Computed values

Task: estimate the r2SCAN result for the L12 Al3Sc Σ5 (210)[001] symmetric tilt boundary with Ti replacing Al (GB solute coverage = 0.89 atoms nm⁻²) (remark: not checked against measurements).
Answer: E_seg (best site, relative to the matching site in bulk Al3Sc, negative if bound) -0.51 eV

Task: estimate the PBE0-D3(BJ)/SMD//B3LYP-D4 result for the aqueous cleavage of the Si-N bond of SiH-NH at a corner of the cage Si4(NH)6, whose other corners bear H (a cluster model of silicon nitride) by water (associative route in pure H₂O, 3 explicit waters in addition to the reactants) (remark: this method missed its lab check).
Answer: Gibbs energy change ΔG for forming the prereaction complex from the separated reactants at 25 °C 0.5 kJ/mol, relative Gibbs energy of TS1 (Si-O bond forming and H transfer, 25 °C, separated reactants taken as zero) 76.1 kJ/mol, ΔG of the adduct intermediate with respect to the separate reactants at 25 °C 28.1 kJ/mol, ΔG(isolated reactants → transition state 2) for cleavage of the Si–N bond at 25 °C 29.4 kJ/mol and ΔG(separated reactants → product complex) at 25 °C -98.4 kJ/mol

Task: estimate the r2SCAN+rVV10 result for wurtzite AlN containing 8.33 at.% scandium relative to total cations ((0001) thin film under +3% biaxial strain, one quasirandom Al44Sc4N48 supercell, monodomain state).
Answer: e33 (clamped-ion) -0.28 C/m², e33 (internal-strain contribution) 2.78 C/m² and clamped-ion elastic modulus C33 389 GPa

Task: estimate the HSE06 on r2SCAN geometries result for a Zn atom (bonded to 3 O at 1.82 to 1.93 Å) in amorphous ternary oxide containing gallium and zinc in a mole ratio of 1 to 5 (pristine structure from quench run 2) (remark: such values missed their lab check; a learned potential made the glass).
Answer: ⁶⁷Zn NMR quadrupolar coupling parameter C_Q 55.0 MHz

Task: estimate the PBEsol result for a supported Ag_5 cluster on bare TiN(111), Ti-terminated (most favorable lying-down configuration) (remark: the slab's magnetism may be an artefact).
Answer: shortest Ag-Ag bond length in the cluster 2.91 Å, distance to the nearest surface Ti atom 2.72 Å, total Bader charge of the cluster -2.75 e, net spin magnetisation of the cluster by Hirshfeld partitioning 0.0 Bohr magnetons and cluster–substrate binding energy excluding the relaxation of the detached cluster (positive = bound) 10.49 eV

Q: What does PBEsol on r2SCAN geometries give for silicon diffusion via vacancies in RuAl [#221] (Al-site substitutional–vacancy pair, vacancy also on the Al site) (remark: not checked against measurements; a structure wasn't relaxed in its final electronic state; an upper bound; activation energies built on it missed their lab check)?
A: The migration energy for three-dimensional diffusion is 3.15 eV and the highest saddle-point energy for solute jumps, relative to the most stable solute–vacancy pair is 2.83 eV.

Task: estimate the r2SCAN result for an In atom (bonded to 5 O; 3.22 Å from the defect) at an O vacancy (charge 0; the missing O was bonded to 2 In and 2 Zn; nearest metals Zn at 1.7 Å, In at 2.0 Å, Zn at 2.3 Å, In at 2.5 Å and In at 3.2 Å) in amorphous oxide with a metal composition of In:Ga:Zn = 3:1:2 (remark: such values missed their lab check, which had only other elements; a learned potential made the glass; it may ionize in a larger cell).
Answer: quadrupole coupling constant C_Q of ¹¹⁵In -307 MHz and EFG asymmetry parameter η 0.54

Q: What does HSE06-D3(BJ)//r2SCAN+rVV10 give for the etch step (*O)2Si(OH)2 + H2O(g) + H2O(g) → (*O)Si(OH)3 + *OH + H2O(g) (H2O breaking the Si-O back bond, with a second H2O as the proton's relay) on α-quartz SiO2(0001) with 9.7 geminal silanols per nm² (1.44 nm² cell)?
A: The calculated HOMO–LUMO gap of the thin slab before the step, including surface states is 7.64 eV, the energy of the highest occupied state of the initial slab, referenced to vacuum is -9.30 eV, the LUMO level of the slab before the etch step (E_vac = 0) is -1.66 eV, the calculated thin-slab band gap including surface states after the reaction step and removal of any gaseous product is 7.55 eV, the slab HOMO energy vs. vacuum after reaction, with any gas-phase product removed is -9.15 eV and the E_LUMO of the reacted slab (E_vac = 0, any gas product removed) is -1.60 eV.

Q: What does transition-state theory on HSE06-D3(BJ)//r2SCAN+rVV10 give for the reaction [C6H6N]* + TiCl4 → Cl* + [C6H6N]TiCl3 at a full inhibitor layer of aniline (bound by aniline + OH* → C6H6N* + H2O; 2.7 per nm²), less one molecule per cell, on amorphous TiO2 surface bearing 4.1 OH groups per nm² (1.46 nm² supercell, gas pressure 10 Pa) (remark: not checked against measurements; from a constrained structure, not a true saddle; in the adsorbed product the ligand only bridges to the surface; one patch of a glass that a learned potential made; the products lie above the transition state; with estimated vibrations)?
A: The log10 of the net turnover frequency in s⁻¹ at 150 °C, neglecting competing reactions is -9.6, the log10 of the net turnover frequency in s⁻¹ at 250 °C, neglecting competing reactions is -4.2 and the log10 of the net turnover frequency in s⁻¹ at 350 °C, neglecting competing reactions is -0.6.

Task: estimate the RPBE//rev-vdW-DF2 result for MoHCl4* dissociation to MoCl4* + H* at the (110) surface of molybdenum (remark: this method puts whole depositions too far uphill).
Answer: ΔE_rxn (species adsorbed separately) -1.22 eV

Q: What does B2GP-PLYP-D3(BJ)//ωB97X-D3(BJ) give for the gas-phase dissociative ionization e⁻ + AlH(NHtBu) → AlH + NHtBu⁺ (rearranged) + 2 e⁻ (remark: not checked against measurements)?
A: The thermochemical threshold at 0 K is 7.79 eV.

Task: estimate the LDA result for a SrTiO3–CaTiO3 perovskite superlattice with (111) orientation (P21 phase, stress-free 1/3 cation-layer sequence, a ≤ b ≤ c along the pseudocubic axes) (remark: not checked against measurements; functionals disagree on how polar it is; the cell is polar, so this may be a frozen ferroelectric's response; omits the quantum motion that keeps real SrTiO3 non-polar).
Answer: ionic polarization P_ion (nominal charges) 3.2 μC cm⁻²

Q: What does r2SCAN+rVV10 give for o-ZrO2 (Pca2₁, polar) ((011) film, εxx = εyy = -1%)?
A: The mean Bader charge on Zr atoms is 2.69 e and the mean Bader charge on O atoms is -1.35 e.

Task: estimate the r2SCAN with a full core hole result for an O atom (of a hydroxyl; neighbours Zn at 2.11 Å (which has 4 O), In at 2.24 Å (5 O), Zn at 2.25 Å (4 O); H at 0.975 Å; 0.98 Å from the defect) at interstitial H (charge +1; as a hydroxyl; nearest metals Zn at 2.4 Å, Zn at 2.4 Å, Ga at 2.7 Å, In at 2.9 Å and Zn at 3.4 Å) in reduced-density amorphous InGaZnO4 (ρ = 4.75 g cm⁻³) (convolved with a 1 eV broadening function, energies calibrated on the observed peak of ZnO) (remark: not checked against measurements; a learned potential made the glass).
Answer: peak absorption cross section at the oxygen K edge (1st peak out of 2) 1.27 Mb and cross section at the 2nd of 2 maxima in the O K-edge NEXAFS 0.96 Mb

Task: estimate the HISS result for an unsaturated bond on a Si atom bonded to three other Si atoms, close to the interface of HfSiO4 on Si(001) (0.6 Å into the Si from interface 1, the upper (001) face of Si against HfSiO4, total charge 0, reaction: Si• + HF → Si-F + H) (remark: one path at one site in one model; the released atom ends up bonded, not free; more than one step, with one saddle converged; not checked against measurements).
Answer: transition-state energy, ETS, with the bare neutral dangling bond and HF in the gas phase as the energy zero 0.95 eV

Task: estimate the r2SCAN-D4//ωB97X-D3(BJ) result for the gas-phase dissociation InMe3(thf) → InMe2(thf) + CH3 (thf: tetrahydrofuran) (remark: not checked against measurements).
Answer: energy required to break the bond at T = 0 K 2.54 eV